## ZnCoPu<sub>2</sub>O<sub>8</sub> (space group Cmmm)
r2SCAN+U results
absolute value of eQV_zz/h at the cobalt nucleus: 93.7 MHz
highest nuclear quadrupole resonance frequency of cobalt: 19.7 MHz

## MgPd<sub>6</sub>Au<sub>2</sub> (space group C2/m)
r²SCAN results
palladium 4d occupation number per atom: 9.4
normalized first moment of the occupied Pd 4d projected density of states about E<sub>F</sub>: -2.26 eV
gold 5d occupation number per atom: 9.7
normalized first moment of the occupied Au 5d projected density of states about E<sub>F</sub>: -4.16 eV